{"compound": "copper gold fluoride (CuAu2F12)", "space_group": "#15", "method": "r²SCAN", "electron DOS effective mass [m₀]": 3.9, "effective DOS Nc (T = 300 K) [cm⁻³]": 1.9e+20, "spacing of the two lowest conduction bands in the spin channel of the CBM [eV]": 0.00, "exchange splitting between the conduction band minima of the two spin channels [eV]": 0.76, "effective mass of holes [m₀]": 29, "valence-band density-of-states effective mass [m₀]": 16}
{"compound": "diphosphorus pentoxide (P2O5)", "space_group": "#92", "method": "r²SCAN", "electron DOS effective mass [m₀]": 0.52, "effective DOS Nc (T = 300 K) [cm⁻³]": 9.4e+18, "spacing of the two lowest CBs [eV]": 1.78, "effective mass of holes [m₀]": 3.7, "valence-band density-of-states effective mass [m₀]": 3.7, "300 K effective density of valence-band states NV [cm⁻³]": 1.8e+20}
{"compound": "Na6S2O8IF", "space_group": "#225", "method": "r²SCAN", "electron DOS effective mass [m₀]": 0.48, "effective DOS Nc (T = 300 K) [cm⁻³]": 8.4e+18, "spacing of the two lowest CBs [eV]": 2.42, "valence-band density-of-states effective mass [m₀]": 34, "300 K effective density of valence-band states NV [cm⁻³]": 5.1e+21, "energy separation between the two highest valence bands [eV]": 0.00}
{"compound": "potassium barium manganese oxide (KBaMnO4)", "space_group": "#62", "method": "r2SCAN+U", "electron DOS effective mass [m₀]": 6.2, "effective DOS Nc (T = 300 K) [cm⁻³]": 3.8e+20, "spacing of the two lowest conduction bands in the spin channel of the CBM [eV]": 0.00, "exchange splitting between the conduction band minima of the two spin channels [eV]": 0.78, "effective mass of holes [m₀]": 4.1, "valence-band density-of-states effective mass [m₀]": 2.6}
{"compound": "C16H24N6O6S2", "space_group": "#2", "method": "r2SCAN+rVV10", "electron DOS effective mass [m₀]": 3.9, "effective DOS Nc (T = 300 K) [cm⁻³]": 2e+20, "spacing of the two lowest CBs [eV]": 0.25, "effective mass of holes [m₀]": 8.9, "valence-band density-of-states effective mass [m₀]": 9.1, "300 K effective density of valence-band states NV [cm⁻³]": 6.8e+20}
{"compound": "zinc ruthenium oxide (ZnRu2O6)", "space_group": "#136", "method": "r²SCAN", "electron DOS effective mass [m₀]": 4.8, "effective DOS Nc (T = 300 K) [cm⁻³]": 2.6e+20, "spacing of the two lowest conduction bands in the spin channel of the CBM [eV]": 0.04, "effective mass of holes [m₀]": 3.1, "valence-band density-of-states effective mass [m₀]": 7.9, "300 K effective density of valence-band states NV [cm⁻³]": 5.5e+20}
{"compound": "rubidium protactinium chloride (RbPaCl6)", "space_group": "#166", "method": "r2SCAN+rVV10", "electron DOS effective mass [m₀]": 32, "effective DOS Nc (T = 300 K) [cm⁻³]": 4.5e+21, "spacing of the two lowest CBs [eV]": 0.24, "effective mass of holes [m₀]": 1.7, "valence-band density-of-states effective mass [m₀]": 1.7, "300 K effective density of valence-band states NV [cm⁻³]": 5.7e+19}
{"compound": "francium lithium ytterbium bromide (Fr2LiYbBr6)", "space_group": "#225", "method": "r2SCAN+rVV10", "electron DOS effective mass [m₀]": 7.9, "effective DOS Nc (T = 300 K) [cm⁻³]": 5.6e+20, "spacing of the two lowest conduction bands in the spin channel of the CBM [eV]": 4.83, "effective mass of holes [m₀]": 1.8, "valence-band density-of-states effective mass [m₀]": 5.4, "300 K effective density of valence-band states NV [cm⁻³]": 3.2e+20}
{"compound": "yttrium copper tin sulfide (YCuSnS3)", "space_group": "#40", "method": "r²SCAN", "electron DOS effective mass [m₀]": 1.2, "effective DOS Nc (T = 300 K) [cm⁻³]": 3.1e+19, "spacing of the two lowest CBs [eV]": 0.17, "effective mass of holes [m₀]": 1.2, "valence-band density-of-states effective mass [m₀]": 1.2, "300 K effective density of valence-band states NV [cm⁻³]": 3.4e+19}
{"compound": "Sr2UAmO6", "space_group": "P21/c", "method": "r2SCAN+U", "electron DOS effective mass [m₀]": 3.3, "effective DOS Nc (T = 300 K) [cm⁻³]": 1.5e+20, "spacing of the two lowest conduction bands in the spin channel of the CBM [eV]": 0.00, "exchange splitting between the conduction band minima of the two spin channels [eV]": 1.49, "effective mass of holes [m₀]": 12, "valence-band density-of-states effective mass [m₀]": 9.5}
{"compound": "K3Dy2YO6", "space_group": "C2/m", "method": "r²SCAN", "electron DOS effective mass [m₀]": 1.5, "effective DOS Nc (T = 300 K) [cm⁻³]": 4.7e+19, "spacing of the two lowest CBs [eV]": 0.74, "effective mass of holes [m₀]": 2.3, "valence-band density-of-states effective mass [m₀]": 4.4, "300 K effective density of valence-band states NV [cm⁻³]": 2.3e+20}
{"compound": "V2O3F", "space_group": "#38", "method": "r2SCAN+U", "electron DOS effective mass [m₀]": 8.1, "effective DOS Nc (T = 300 K) [cm⁻³]": 5.7e+20, "spacing of the two lowest conduction bands in the spin channel of the CBM [eV]": 0.09, "exchange splitting between the conduction band minima of the two spin channels [eV]": 1.11, "effective mass of holes [m₀]": 2.8, "valence-band density-of-states effective mass [m₀]": 1.8}
{"compound": "Hf3Au4Sn4 intermetallic", "space_group": "#121", "method": "r²SCAN", "electron DOS effective mass [m₀]": 1.2, "effective DOS Nc (T = 300 K) [cm⁻³]": 3.4e+19, "spacing of the two lowest CBs [eV]": 0.00, "effective mass of holes [m₀]": 0.45, "valence-band density-of-states effective mass [m₀]": 1.3, "300 K effective density of valence-band states NV [cm⁻³]": 3.9e+19}
{"compound": "bismuth nickel sulfide (Bi4NiS7)", "space_group": "#12", "method": "r²SCAN", "electron DOS effective mass [m₀]": 4.3, "effective DOS Nc (T = 300 K) [cm⁻³]": 2.2e+20, "spacing of the two lowest conduction bands in the spin channel of the CBM [eV]": 0.15, "effective mass of holes [m₀]": 1.5, "valence-band density-of-states effective mass [m₀]": 2.1, "300 K effective density of valence-band states NV [cm⁻³]": 7.8e+19}
{"compound": "barium nickel nitride (Ba8Ni6N7)", "space_group": "#15", "method": "r²SCAN", "electron DOS effective mass [m₀]": 3.6, "effective DOS Nc (T = 300 K) [cm⁻³]": 1.7e+20, "spacing of the two lowest conduction bands in the spin channel of the CBM [eV]": 0.00, "exchange splitting between the conduction band minima of the two spin channels [eV]": 0.14, "effective mass of holes [m₀]": 2.1, "valence-band density-of-states effective mass [m₀]": 4.0}
{"compound": "TlY3O6", "space_group": "R-3", "method": "r²SCAN", "electron DOS effective mass [m₀]": 0.59, "effective DOS Nc (T = 300 K) [cm⁻³]": 1.1e+19, "spacing of the two lowest CBs [eV]": 1.22, "effective mass of holes [m₀]": 3.2, "valence-band density-of-states effective mass [m₀]": 8.5, "300 K effective density of valence-band states NV [cm⁻³]": 6.2e+20}